Computed values

GGA-PBEsol run on Cd₅S₃Se₂ [Immm, no. 71], neutral Se monovacancy (V_Se), supercell size: 30 atoms finished: N(E) within ~0.4 eV of EF = 0.121 states/eV per atom
HSEsol run on Ag2HgSnSe2Te2 [Fmm2] (remark: doubtful: the average over energy may be far from the value at the Fermi level itself, and can even change the other way) finished: N(E) within ~0.4 eV of EF = 0.056 states/eV per atom
HSE run on TiMoMn4 [F-43m], Cd substituting for Mn, 1 in 16 finished: N(E) within ~0.4 eV of EF = 0.812 states/eV per atom
HSE run on WSi₄C₅ [R3m, no. 160] finished: N(E) within ~0.4 eV of EF = 0.185 states/eV per atom
r²SCAN+SOC run on NbTi₂Zr₂N₅ [R3m, no. 160], neutral Zr-on-Nb antisite (Zr_Nb), supercell size: 40 atoms (remark: doubtful: the cells may differ in a second way, such as a distortion that only some of them made, so their differences needn't come from the stated change) finished: N(E) within ~0.4 eV of EF = 0.366 states/eV per atom
r²SCAN+D4 run on AlGaCa₂ [Cmcm, no. 63], neutral H interstitial (Hᵢ), supercell size: 32 atoms finished: N(E) within ~0.4 eV of EF = 0.521 states/eV per atom
HSE03 run on InAgAu [I4mm, no. 107], neutral Ag-on-Au antisite (Ag_Au), supercell size: 27 atoms finished: N(E) within ~0.4 eV of EF = 0.295 states/eV per atom
AM05 run on Y2PdAuAl4 [Amm2], neutral Y-on-Pd antisite, 32-atom cell finished: N(E) within ~0.4 eV of EF = 0.424 states/eV per atom
r²SCAN+rVV10+SOC run on Ga₄N₃As [Pm, no. 6], neutral As monovacancy (V_As) (site 1 of 2), supercell size: 32 atoms finished: N(E) within ~0.4 eV of EF = 0.065 states/eV per atom
HSEsol run on AuCo₂Se₄ [I4₁/amd, no. 141], neutral Au monovacancy (V_Au), supercell size: 28 atoms finished: N(E) within ~0.4 eV of EF = 0.328 states/eV per atom
rVV10 run on 1T-vanadium(IV) sulfide, W replacing vanadium (W_V), 1/9 substitution finished: N(E) within ~0.4 eV of EF = 0.598 states/eV per atom, net spin magnetization integrated over the cell = 0.000 μ_B, maximum spin magnetic moment on a single atom = 0.000 μ_B
MS-PBEl run on InZr₃Hf₃ [P6₃/m, no. 176], neutral Hf monovacancy (V_Hf), supercell size: 28 atoms finished: N(E) within ~0.4 eV of EF = 1.013 states/eV per atom
r²SCAN+D3(BJ) run on Zr₃S₂Te₄ [P3m1, no. 156], Se replacing S (Se_S) (site 1 of 2), dopant: Se, 25% finished: N(E) within ~0.4 eV of EF = 0.227 states/eV per atom
HSE run on In₂NiY [Cmcm, no. 63], Co replacing Ni (Co_Ni), 1/8 substitution finished: N(E) within ~0.4 eV of EF = 0.392 states/eV per atom
r²SCAN run on W₂Si [I4/mcm, no. 140], neutral W monovacancy (V_W), supercell size: 24 atoms finished: N(E) within ~0.4 eV of EF = 0.516 states/eV per atom
r²SCAN run on Co6Ga2Al4ZnIn [C2/m] finished: N(E) within ~0.4 eV of EF = 0.433 states/eV per atom, spin polarization near the Fermi level = 16.36 %, maximum spin magnetic moment on a single atom = 0.489 μ_B, formation energy referenced to the C2/m phases of Co₃GaAl₂In and Co₃GaAl₂Zn = 6.671 meV/atom
HSE run on Ta₂Hf₅C₇ [C2/m, no. 12] finished: N(E) within ~0.4 eV of EF = 0.174 states/eV per atom
GGA-PBEsol run on full-Heusler AlFeCo₂, Mo replacing Fe (Mo_Fe), 1/8 substitution finished: N(E) within ~0.4 eV of EF = 0.573 states/eV per atom, spin polarization near the Fermi level = -14.42 %, net spin magnetization integrated over the cell = 37.24 μ_B, maximum spin magnetic moment on a single atom = 2.770 μ_B
r²SCAN-L run on RuTiBa₂O₆ [P4/mmm, no. 123], neutral native O interstitial (Oᵢ), supercell size: 30 atoms finished: N(E) within ~0.4 eV of EF = 0.311 states/eV per atom, spin polarization near the Fermi level = -0.38 %, net spin magnetization integrated over the cell = 2.81 μ_B, maximum spin magnetic moment on a single atom = 1.115 μ_B
DFT-LDA run on scandium monogermanide [P2₁/m, no. 11] finished: N(E) within ~0.4 eV of EF = 0.534 states/eV per atom
GGA-PBEsol run on PdRu₄Ti₅ [P4/mmm, no. 123] finished: N(E) within ~0.4 eV of EF = 0.638 states/eV per atom
TM run on tetragonal IrV, Ag replacing Ir (Ag_Ir), 1/16 substitution finished: N(E) within ~0.4 eV of EF = 0.962 states/eV per atom
HSE03 run on rock-salt TaC [Fm-3m], Cd substituting for Ta, 1 in 27 finished: N(E) within ~0.4 eV of EF = 0.240 states/eV per atom
HISS run on Ti₂LaSrO₆ [Pmn2₁, no. 31] finished: N(E) within ~0.4 eV of EF = 0.245 states/eV per atom
rMS-RPBEl run on L12 Pt3In [Pm-3m], Ta substituting for In, 1 in 8 finished: N(E) within ~0.4 eV of EF = 0.579 states/eV per atom
r²SCAN run on GaPt₆Y [P4/mmm, no. 123], neutral Ga-on-Y antisite (Ga_Y), supercell size: 32 atoms finished: N(E) within ~0.4 eV of EF = 0.565 states/eV per atom
GGA-PBEsol run on CdZnPtPd₃ [I4/mmm, no. 139] finished: N(E) within ~0.4 eV of EF = 0.734 states/eV per atom, VRH shear modulus G = 57.88 GPa, polycrystalline Young's modulus (Hill) = 156.7 GPa, VRH Poisson's ratio = 0.353, longitudinal wave velocity of the polycrystalline aggregate = 4.468 km s⁻¹, aggregate shear-wave velocity VS = 2.127 km s⁻¹
GGA-PBEsol run on GaMnGe [P4/nmm, no. 129], Cu replacing Ga (Cu_Ga), 1/8 substitution finished: N(E) within ~0.4 eV of EF = 0.484 states/eV per atom, spin polarization near the Fermi level = -24.79 %, net spin magnetization integrated over the cell = 14.96 μ_B, maximum spin magnetic moment on a single atom = 1.992 μ_B
AM05 run on Cr₄TaTi [F4̄3m, no. 216], Sc replacing Ti (Sc_Ti), 1/4 substitution finished: N(E) within ~0.4 eV of EF = 0.714 states/eV per atom
rev-vdW-DF2 run on AlTa₂Zr₃C₂ [P3m1, no. 156], neutral Ta monovacancy (V_Ta) (site 1 of 2), supercell size: 32 atoms finished: N(E) within ~0.4 eV of EF = 0.595 states/eV per atom
HSE run on Hf₃Te [P1, no. 1], Se replacing Te (Se_Te), 1/8 substitution finished: N(E) within ~0.4 eV of EF = 0.479 states/eV per atom
optB88-vdW run on AgPt₂Y₅ [I4/mcm, no. 140], neutral Pt monovacancy (V_Pt), supercell size: 32 atoms finished: N(E) within ~0.4 eV of EF = 1.136 states/eV per atom